Simulation summary

According to scalar-relativistic r2SCAN, the Se–Sn pair (neutral atoms, isolated) (energetically most favorable electronic state identified) has an energy of the highest occupied orbital at an internuclear distance of 0.7 Å of -2.35 eV, an energy of the highest occupied orbital at an internuclear distance of 0.8 Å of -2.49 eV, an energy of the highest occupied orbital at an internuclear distance of 0.9 Å of -2.81 eV, an energy of the highest occupied orbital at an internuclear distance of 1 Å of -3.22 eV, an energy of the highest occupied orbital at an internuclear distance of 1.1 Å of -3.62 eV and an energy of the highest occupied orbital at an internuclear distance of 1.2 Å of -3.99 eV.
According to transition-state theory on HSE06-D3(BJ)//r2SCAN+rVV10, the reaction O-H* + MoOCl4 → O-MoOCl3* + HCl at a full inhibitor layer of (dimethylamino)trimethylsilane (bound by SiMe3(NMe2) + H* → SiC3H9* + C2H7N; 2.8 per nm²), less one molecule per cell, on amorphous SiO2 with 4.1 OH per nm² (1.45 nm² cell, gas at 10 Pa) (remark: not checked against measurements; one patch of a glass that a learned potential made; the slab has a lower form; with estimated vibrations) has an activation energy for reaction out of the adsorbed state from the Arrhenius equation at 400 °C of 0.92 eV, a log k (base 10, k in s⁻¹) for the surface reaction from the adsorbed state at 400 °C of 5.5, a lg(k_rev/s⁻¹), T = 400 °C of 9.0 and a log10 of the reaction probability at 400 °C of -6.5.
At the HSE06 (partly with r2SCAN force constants) + T-matrix and Boltzmann transport level, the Na_Zn defect in indium gallium zinc oxide (R3m) (ordered structure, charge state -1, phonon-carrier scattering neglected, directionally averaged) (remark: the same calculation in r2SCAN missed its lab check on dopants that give free carriers; the defect's scattering is probably a little low; the change in the bonds probably reaches beyond the atoms calculated; the real, disordered material conducts heat much less well) shows a κ_lat(300 K) at a defect concentration of 1×10¹⁷ cm⁻³ of 25.4 W/(m K), a κL at room temperature with 1 × 10¹⁸ defects/cm³ of 25.4 W/(m K), a phonon contribution to the thermal conductivity at room temperature with 1 × 10¹⁹ defects per cm³ of 25.2 W/(m K), a lattice thermal conductivity at room temperature for a defect concentration of 1 × 10²⁰ cm⁻³ of 23.4 W/(m K) and a κL at room temperature with 1 × 10²¹ defects/cm³ of 16.1 W/(m K).
At the RPBE//rev-vdW-DF2 level, SiBr₃(ads) on NbSi₂(101̄2) with Si termination (remark: the same calculation in rev-vdW-DF2 missed its lab check; some starts fell apart, so it may be short-lived) shows an E_f [HBr(g)/SiH₄(g)/H₂(g) reference] of -2.20 eV.
At the r2SCAN on r2SCAN+rVV10 geometries level, a surface O atom (bonded to 3 Mo, and to Si of the adsorbate; 0.3 Å above the adsorbate-free surface's top heavy atom) beside reacted SiCl4 (split into Cl3Si (on O) and Cl (on Mo)) on Mo(110), with half a layer of O in threefold hollows (2×1) (coverage 0.89 per nm²) (remark: other products may be lower) shows a Bader charge on O in the ground state of -1.46 e and a QTAIM charge of O in the presence of the core hole, including the hole's charge of -0.92 e.
At the r2SCAN level, an O atom (bonded to 1 In and 2 Ga; to 2 In and 2 Ga without the defect; 3.18 Å from the defect) at interstitial H (charge +1; as a hydroxyl; nearest metals In at 2.5 Å, In at 2.6 Å, Ga at 2.6 Å, In at 2.6 Å and In at 2.7 Å) in non-crystalline In-Ga oxide of metal composition In:Ga = 2:1 (remark: such values missed their lab check; a learned potential made the glass; the sign means little, as η is near 1) shows a ¹⁷O quadrupolar coupling constant C_Q of -3.28 MHz and an electric field gradient asymmetry parameter of 0.93.
At the rev-vdW-DF2 on r2SCAN+rVV10 geometries level, the reaction Si-O + NH3 → Si-NH2 + H-O of one molecule with one Si-O bond in amorphous Si₄₀O₄₀N₁₈C₁₀H₁₄ cell representing SiOCN with 11 at.% H (one typical bond, r = 1.64 Å, θ(Si–O–Si) = 114°, nearest neighbors of attacked Si: 4 O, of leaving O: 2 Si) (remark: barely checked against measurements; the glass is a bond-switching model; probably about 0.2 eV too low, to judge by coupled cluster on molecules; the search may have missed a lower form) shows an energy of the transition state with respect to the separated reactants (free molecule and glass) of 1.80 eV and an ETS − E(lowest state of the molecule beside the bond) of 2.08 eV.
According to transition-state theory on PBEsol, an isolated Ru adatom at the A-type step (square microfacet) of Ru(0001), with every third edge site occupied by Zn (remark: the same calculation in r2SCAN+rVV10 missed its lab check on barriers; the adatom is metastable, as it's lower once it enters or rearranges the surface; the added element's arrangement is assumed; the prefactor is assumed, and may be tenfold off) has a kex,down per path (T = 25 °C) of 5500 s⁻¹, a kex,down per path (T = 100 °C) of 320000 s⁻¹, a kex,down per path (T = 250 °C) of 3.3e+07 s⁻¹ and a kex,down per path (T = 400 °C) of 4.3e+08 s⁻¹.
According to r2SCAN+rVV10, a MoS₂(bottom)/WS₂(middle)/MoS₂(top) trilayer in AbA CaC AbA registry (stacking listed bottom to top, anions in uppercase, layers strained to a common in-plane lattice constant) (remark: not checked against measurements) has a Γ-point valence band edge referenced to the upper vacuum level of -5.515 eV, a proportion of the valence-band-edge state localised in layer 1 from the bottom of 19 %, a proportion of the valence-band-edge state localised in layer 2 from the bottom of 62 %, a proportion of the valence-band-edge state localised in layer 3 from the bottom of 19 %, an E_CBM at K w.r.t. the vacuum above the top surface of -4.391 eV and a fraction of the CBM probability density in layer 1 from the bottom of 50 %.
According to PBE0-D3(BJ)/SMD//B3LYP-D4 with no outer waters, the aqueous conversion of [WO(C4H4O5)(OH)2] (distorted octahedral, singlet, ligand bound by 1 alcohol O and 2 carboxyl O, protonated at carboxyl O) to [WO2(C4H5O5)(OH)(H2O)] (octahedral, singlet, ligand bound by 1 alcohol O and 1 carboxyl O, protonated at carboxyl O ×2) (balanced by liquid water; ligand, in any protonation state: L-malate) (remark: not checked against measurements) has a standard Gibbs free energy change at 25 °C of 14.4 kJ mol⁻¹.
At the r2SCAN+rVV10 level, a free-standing (011) film of 8 cation layers cut from monoclinic (P21/c) Hf0.5Zr0.5O2 (Hf and Zr in alternate planes, with 1 × (O replaced by 2 F) on each face per 38 Å² cell) (remark: not checked against measurements) shows a mean Bader charge of the cations in cation layer 1 from the higher-vacuum-level face of 2.67 e, a mean Bader charge of the cations in cation layer 2 from the higher-vacuum-level face of 2.67 e, a mean Bader charge of the cations in cation layer 3 from the higher-vacuum-level face of 2.66 e, a mean Bader charge of the cations in cation layer 4 from the higher-vacuum-level face of 2.66 e, a mean Bader charge of the cations in cation layer 5 from the higher-vacuum-level face of 2.66 e and a mean Bader charge of the cations in cation layer 6 from the higher-vacuum-level face of 2.66 e.
According to HSE06//r2SCAN+rVV10, the removal of one surface atom as CF4(g) on clean C(100)-(2×1) surface of diamond, with symmetric dimers, after uptake of 7.9 F atoms/nm² (A = 1.01 nm² per surface cell) (remark: not checked against measurements; an upper bound; r2SCAN+rVV10's magnetism here may be an artefact) has an energy of removal at the most favourable site found, using surface ligands where any are needed of 8.61 eV.
According to transition-state theory on r2SCAN+rVV10, the reaction WF5* + H2 → WHF4* + HF on NH₂/NH-terminated a-Si₃N₄ (4.3 and 4.3 groups/nm², respectively) following N–H* + WF₆(g) → N–WF₅* + HF(g) (supercell area 1.16 nm², p_gas = 10 Pa) (remark: not checked against measurements; its edge-sharing tetrahedra may be unusually reactive; one patch of a glass that a learned potential made; the adsorbed product is no minimum; the precursor's own reaction is doubtful; the products lie above the transition state; the slab has a lower form) has a log10 of the net rate per site in s⁻¹ at 150 °C, for this reaction in the absence of competing ones of -14.2, a log10 of the net rate per site in s⁻¹ at 250 °C, for this reaction in the absence of competing ones of -10.4, a log10 of the net rate per site in s⁻¹ at 350 °C, for this reaction in the absence of competing ones of -7.9 and a log10 of the net rate per site in s⁻¹ at 450 °C, for this reaction in the absence of competing ones of -6.1.
According to r2SCAN with spin–orbit coupling, A15 Mo₃Al (remark: not checked against measurements) has a squared free-carrier (Drude) plasma energy of 17.4 eV².
At the HSE06 on r2SCAN geometries level, Co interstitial in a-TiO₂ (defect charge +2, EF at mid-gap, mean over cells (lowest-energy site in each)) (remark: not checked against measurements; a learned potential made the glass) shows an E_sol vs. isolated Co atom of -6.20 eV.
At the PBE0-D3(BJ)/SMD//B3LYP-D4 level, the aqueous cleavage of the Si-Si bond of SiH2(SiH3)-SiH3 (a cluster model of silicon) by HF (no further explicit waters, etchant at 1 mol/L, direct path with no adduct) (remark: this method missed its lab check) shows a Gibbs energy change ΔG for forming the prereaction complex from the separated reactants at 25 °C of 17.4 kJ mol⁻¹, a Gibbs energy of the transition state relative to the separated reactants (Si-F forms, Si-Si breaks and H transfer, 25 °C) of 188.5 kJ/mol and a Gibbs free energy of the product complex relative to the separated reactants at 25 °C of -58.5 kJ mol⁻¹.
According to HSE06 on r2SCAN geometries, an O atom (bonded to 3 In and 1 Zn; 3.19 Å from the defect) at interstitial H (charge +1; as a hydroxyl; nearest metals In at 2.4 Å, In at 2.8 Å, Zn at 2.8 Å, In at 2.8 Å and In at 2.9 Å) in amorphous phase of In-Ga-Zn-O with 3:1:1 cation stoichiometry (remark: such values missed their lab check; a learned potential made the glass) has a ¹⁷O quadrupolar coupling constant C_Q of -2.24 MHz.
According to RPBE//rev-vdW-DF2, the reaction ring-C6* → chain-C6* on Ru/Si-terminated CsCl-type RuSi(110) (chain-C6: a chain of bare carbon atoms, ring-C6: a ring of bare carbon atoms) (remark: not checked against measurements; the surface itself rearranges) has a reaction energy relative to isolated adsorbed species, without coadsorbate interactions of -0.13 eV.
At the PBEsol on r2SCAN geometries level, one impact of a neutral 14.3 eV Xe atom on adsorbate-free Pt(111) (projectile launched 45° from the normal, aimed to miss one top-layer platinum atom by 1.71 Å and another by 0.47 Å, 0 K substrate, taken when the projectile feels the strongest force) (remark: not checked against measurements; one trajectory, not a mean) shows a P.E. w.r.t. the resting slab and a non-interacting projectile of 4.15 eV.
According to r2SCAN, an O atom (bonded to 1 Ga and 3 Zn; 2.65 Å from the defect) at an O vacancy holding one H (charge +1; as H on metal; the missing O was bonded to 2 Ga and 1 Zn; nearest metals Ga at 1.7 Å, Zn at 2.9 Å, Ga at 3.0 Å, Zn at 3.4 Å and Zn at 3.4 Å) in non-crystalline Ga-Zn oxide of metal composition Ga:Zn = 1:2 (remark: not checked against measurements; a learned potential made the glass; without the cell's charged background, about 0.2 eV higher per unit of positive charge; with the core hole its sign may differ) has an O 1s binding energy shift without final-state effects, relative to the O average in the defect-free film of 0.20 eV and an O 1s BE shift (initial state only, same atom, defective minus pristine) of -0.48 eV.
According to PBEsol, wurtzite Al0.75Sc0.25N with Zr on 6.25% of the cation sites and compensating vacancies on 2.08% of the cation sites ((0001) film at +2% biaxial strain, one quasi-random Al32Sc12Zr3N48 cell, single domain) (remark: not checked against measurements; functionals disagree widely) has a piezoelectric coefficient e33 of 4.05 C/m2.
At the LAK + Boltzmann transport with a constant mean free path level, YZnSn (P6₃/mmc) (geometry optimized at the r²SCAN level) (remark: the same calculation in r2SCAN missed its lab check) shows an ordinary low-field Hall coefficient RH for B ∥ a at 295 K (negative for electrons) of -23.1 ×10⁻¹⁰ m³/C, a low-field ordinary Hall coefficient RH at 295 K for B ∥ c of 2.76 ×10⁻¹⁰ m³/C and a direction-averaged ordinary low-field Hall coefficient RH at 295 K (negative for electrons) of -14.5 ×10⁻¹⁰ m³/C.
At the r2SCAN level, the V_O defect in sinoite (disilicon dinitride oxide) (μ_tot(q = +2) = 0 μB, μ_tot(q = +1) = 1 μB) (remark: one charge is never the lowest (negative U); such barriers missed their lab check, and real ones can be far lower) shows an electron capture barrier from Marcus theory (initial charge state +2) of 0.98 eV, a classical h⁺ capture barrier (CCD curve crossing, q_initial = +1) of 0.15 eV and a Marcus hole-capture barrier, q = +1 of 0.15 eV.
At the r2SCAN+rVV10//rev-vdW-DF2 level, the reaction Al(N(CH3)2)Cl2* → AlCl2* + N(CH3)2* on Al-terminated RuAl(100) (remark: the same calculation in rev-vdW-DF2 missed its lab check) shows an activation energy from the adsorbed reactant of 1.47 eV and an ETS relative to the gas-phase reactant of -1.59 eV.